According to r2SCAN+rVV10, the (100) surface of Ba3AlAs3 (space group Cmce) has an adsorption energy of O by the try's functional of 0.04 eV, an adsorption energy of S by the try's functional of -1.23 eV and an adsorption energy of O less that of S by the try's functional of 1.27 eV.